DFT results

| Crystal | Space group | Case | Method | Remark | Result | experiment |
|---|---|---|---|---|---|---|
| rhombohedral CdAsSe3 | R-3 | - | r2SCAN+D4 | doubtful: it includes the strain energy of another functional's geometry | formation energy -0.30 eV per atom | - |
| anatase-type SnO2 | I41/amd | - | DFT-PBEsol | - | computed smallest direct gap 1.902 eV | SnO2 (rutile, P42/mnm): band gap 3.7 eV |
| orthorhombic SbInO3 | Pna21 | - | DFT (r2SCAN) | - | mean electronic relative permittivity 5.180; long-wavelength refractive index (mean over directions) 2.276 | - |
| NbSnO4 | P213 | - | CHGNet 0.3.0 (machine-learned potential) | without LO-TO splitting | highest zone-center phonon frequency 852 cm⁻¹ | - |
| tetragonal calcium tungsten oxide (CaWO4) | I41/a | at 3 GPa | DFT (r2SCAN) | - | lowest optical phonon at the zone centre (negative if imaginary) 83.62 cm⁻¹ | - |
| cubic W3Al | Pm-3n | - | DFT (LDA) | - | density of states within about 0.2 eV of the Fermi level 0.407 states/eV per atom | - |
| beta-beryllia | - | (110) in-plane biaxial strain of +3% | DFT (r2SCAN) | - | computed smallest direct gap 7.527 eV | unstrained BeO (P63mc): band gap 10.6 eV |
| rhombohedral AlB4N5 | R3m | (0001) in-plane biaxial strain of +0.5% | DFT-PBEsol | - | volume 6.8 Å³ per atom | - |